Simulation summary

[HSE06 hybrid DFT] Ca1 Cu2 Ge2 in I4/mmm, tetragonal: calculated band gap = 0.00 eV
[rVV10] ordered In₀.₅Ga₀.₅Se₀.₇₅Te₀.₂₅ in Cm, monoclinic, biaxially strained by -1% in the (100) plane (remark: doubtful: the gap is so narrow that the bands may be crossed or inverted): calculated band gap = 0.14 eV
[HSE06 hybrid DFT] Co2 Hf3 In3 in P6̄2m, hexagonal: calculated band gap = 0.00 eV
[HISS+SOC] Ba2 Hf1 S4 in I4/mmm, tetragonal, -2.25% biaxial strain parallel to (001), zero out-of-plane strain: calculated band gap = 1.96 eV
[LC-ωPBE] ordered Sr₀.₅Ca₀.₅HfN₂ in P4mm, tetragonal, biaxially strained by +1.6% in the (001) plane: calculated band gap = 7.60 eV
[HSE06 hybrid DFT] In1 N3 Sc1 Y1 in Imm2, orthorhombic: calculated band gap = 2.27 eV
[HSE06 hybrid DFT] Bi1 In1 Na2 Te4 in P2/m, monoclinic: calculated band gap = 0.59 eV
[r2SCAN meta-GGA] KLiHgTe2 in I-4m2: calculated band gap = 0.98 eV
[B3PW91] Br6 Cd1 In1 Rb1 in P312, trigonal: calculated band gap = 4.16 eV
[HSE06 hybrid DFT] Ge2 Ir1 in P6/mmm, hexagonal: calculated band gap = 0.00 eV
[HSE06 hybrid DFT] In5AlP4As2 in P3m1, +2.4% biaxial strain in the (0001) plane, other dimensions held: calculated band gap = 1.04 eV
[TASK] ordered Sr₂Al₀.₅Ga₁.₅O₅ in Fmm2, orthorhombic, in the unit cell of Ca₄AlGa₃O₁₀: calculated band gap = 4.57 eV
[HSE06 hybrid DFT] La2YAlO6 in R-3: calculated band gap = 6.20 eV
[GGA-PBEsol] Al3 As2 P1 in Imm2, orthorhombic: calculated band gap = 1.32 eV
[DFT-LDA] Sb2S2Te in R3m: calculated band gap = 0.39 eV
[HSE06 hybrid DFT] Ge3 Y1 in Cmcm, orthorhombic, [010] axis strained uniaxially by -2%: calculated band gap = 0.00 eV